First-principles data

r2SCAN+U gives NaV2O5 (space group Pmmn) a mean net atomic charge of Na from Bader analysis of 0.90 e, a mean net atomic charge of V from Bader analysis of 2.22 e and a mean net atomic charge of O from Bader analysis of -1.07 e.

DFT (r2SCAN) predicts that Li7PaO6 (space group P1) has a mean net atomic charge of Li from Bader analysis of 0.88 e, a mean net atomic charge of Pa from Bader analysis of 2.85 e and a mean net atomic charge of O from Bader analysis of -1.51 e.

DFT (r2SCAN) gives Ba2Ga4AlGe3 (space group P-4m2, tetragonal) a mean net atomic charge of Ba from Bader analysis of 1.25 e, a mean net atomic charge of Ga from Bader analysis of -0.28 e, a mean net atomic charge of Al from Bader analysis of 0.61 e and a mean net atomic charge of Ge from Bader analysis of -0.66 e.

DFT (r2SCAN) predicts that Rh2PdGe2 (space group P4/mbm, tetragonal) has a mean net atomic charge of Rh from Bader analysis of -0.38 e, a mean net atomic charge of Pd from Bader analysis of -0.14 e and a mean net atomic charge of Ge from Bader analysis of 0.45 e.

DFT (r2SCAN) predicts that La4Mg (space group I4/m) has a mean net atomic charge of La from Bader analysis of 0.12 e and a mean net atomic charge of Mg from Bader analysis of -0.47 e.

DFT (r2SCAN) gives CoNiCuGe (space group F-43m) a mean net atomic charge of Co from Bader analysis of 0.07 e, a mean net atomic charge of Ni from Bader analysis of -0.15 e, a mean net atomic charge of Cu from Bader analysis of 0.06 e and a mean net atomic charge of Ge from Bader analysis of 0.03 e.

DFT (r2SCAN) predicts that C40 tantalum disilicide (space group P6422, hexagonal) has a mean net atomic charge of Ta from Bader analysis of 0.95 e and a mean net atomic charge of Si from Bader analysis of -0.48 e.

DFT (r2SCAN) gives YPdB4 (space group I4/mmm, tetragonal) a mean net atomic charge of Y from Bader analysis of 1.89 e, a mean net atomic charge of Pd from Bader analysis of -0.48 e and a mean net atomic charge of B from Bader analysis of -0.35 e.

DFT (r2SCAN) predicts that La3Pd2Ga3 (space group P-62m, hexagonal) has a mean net atomic charge of La from Bader analysis of 1.38 e, a mean net atomic charge of Pd from Bader analysis of -1.15 e and a mean net atomic charge of Ga from Bader analysis of -0.62 e.

DFT (r2SCAN) gives SrMnN2 (space group P21/c, monoclinic) a mean net atomic charge of Sr from Bader analysis of 1.52 e, a mean net atomic charge of Mn from Bader analysis of 1.39 e and a mean net atomic charge of N from Bader analysis of -1.45 e.

r2SCAN+rVV10 predicts that C4H10N12O2 (space group Cc, monoclinic) has a mean net atomic charge of C from Bader analysis of 1.16 e, a mean net atomic charge of H from Bader analysis of 0.47 e, a mean net atomic charge of O from Bader analysis of -0.51 e and a mean net atomic charge of N from Bader analysis of -0.69 e.

DFT (r2SCAN) gives Pd8Sb2As (space group C2/m) a mean net atomic charge of Pd from Bader analysis of -0.17 e, a mean net atomic charge of Sb from Bader analysis of 0.61 e and a mean net atomic charge of As from Bader analysis of 0.16 e.

DFT (r2SCAN) predicts that Ag2Au4Ga (space group Cmmm, orthorhombic) has a mean net atomic charge of Ag from Bader analysis of 0.24 e, a mean net atomic charge of Au from Bader analysis of -0.30 e and a mean net atomic charge of Ga from Bader analysis of 0.74 e.

DFT (r2SCAN) predicts that Nb3V4Fe2 (space group P-1) has a mean net atomic charge of Nb from Bader analysis of 0.57 e, a mean net atomic charge of V from Bader analysis of 0.14 e and a mean net atomic charge of Fe from Bader analysis of -1.13 e.

DFT (r2SCAN) gives CaNi2Si2 (space group P4/nmm) a mean net atomic charge of Ca from Bader analysis of 1.37 e, a mean net atomic charge of Ni from Bader analysis of -0.71 e and a mean net atomic charge of Si from Bader analysis of 0.02 e.

DFT (r2SCAN) gives Ti4SiB (space group P4/mcc, tetragonal) a mean net atomic charge of Ti from Bader analysis of 0.86 e, a mean net atomic charge of Si from Bader analysis of -1.59 e and a mean net atomic charge of B from Bader analysis of -1.85 e.

DFT (r2SCAN) gives TaNi8 (space group I4/mmm, tetragonal) a mean net atomic charge of Ta from Bader analysis of 1.38 e and a mean net atomic charge of Ni from Bader analysis of -0.17 e.

DFT (r2SCAN) predicts that Ca6Au5P (space group Immm) has a mean net atomic charge of Ca from Bader analysis of 1.40 e, a mean net atomic charge of Au from Bader analysis of -1.31 e and a mean net atomic charge of P from Bader analysis of -1.83 e.

DFT (r2SCAN) gives SrWMnP2 (space group I-4m2, tetragonal) a mean net atomic charge of Sr from Bader analysis of 1.44 e, a mean net atomic charge of W from Bader analysis of 0.62 e, a mean net atomic charge of Mn from Bader analysis of 0.64 e and a mean net atomic charge of P from Bader analysis of -1.34 e.

DFT (r2SCAN) gives ZnCm2TiO6 (space group P21/c, monoclinic) a mean net atomic charge of Zn from Bader analysis of 1.36 e, an average QTAIM charge on Cm of 2.13 e, a mean net atomic charge of Ti from Bader analysis of 2.31 e and a mean net atomic charge of O from Bader analysis of -1.32 e.

DFT (r2SCAN) gives Ti6Pd5Sb (space group Cmmm, orthorhombic) a mean net atomic charge of Ti from Bader analysis of 1.21 e, a mean net atomic charge of Pd from Bader analysis of -1.28 e and a mean net atomic charge of Sb from Bader analysis of -0.86 e.

DFT (r2SCAN) gives ZrOsSi (space group Pnma, orthorhombic) a mean net atomic charge of Zr from Bader analysis of 1.69 e, a mean net atomic charge of Os from Bader analysis of -1.70 e and a mean net atomic charge of Si from Bader analysis of 0.01 e.

r2SCAN+rVV10 predicts that LiCdIn2Cl5 (space group Cmc21, orthorhombic) has a mean net atomic charge of Li from Bader analysis of 0.90 e, a mean net atomic charge of Cd from Bader analysis of 1.21 e, a mean net atomic charge of In from Bader analysis of 0.80 e and a mean net atomic charge of Cl from Bader analysis of -0.74 e.

r2SCAN+U predicts that NH4Fe(HAsO4)2 (space group P-1, triclinic) has a mean net atomic charge of N from Bader analysis of -1.31 e, a mean net atomic charge of H from Bader analysis of 0.57 e, a mean net atomic charge of Fe from Bader analysis of 2.04 e, a mean net atomic charge of As from Bader analysis of 2.85 e and a mean net atomic charge of O from Bader analysis of -1.24 e.